First-principles data

ordered Mg$_{0.5}$Cd$_{0.5}$S (space group Pmn2$_1$) by r2SCAN → hole effective mass along the a axis 0.36 m0, hole mass parallel to the c-axis 3.6 m0, b-axis hole mass m$_h$,b 8.5 m0
In$_3$LaSe$_6$ (space group P2$_1$/m) by r2SCAN+rVV10 → hole effective mass at 2° from the c axis 0.70 m0, b-axis hole mass m$_h$,b 0.98 m0, effective mass of holes at 2° to the bc-plane normal 5.7 m0
C$_{13}$H$_{14}$OS (space group P$\bar{1}$) by r2SCAN+rVV10 → hole mass 16° off the (010) normal 9.2 m0, m*$_h$ (4° off [10$\bar{1}$]) 9.9 m0, m*$_h$ (8° off [111]) 42 m0
C20H15N3O2 (space group P-1) by r2SCAN+rVV10 → hole mass 12° off the (010) normal 2.0 m0, m$_h$ at 13° to the (001) plane normal 3.9 m0, hole eff. mass (10° from a) 12 m0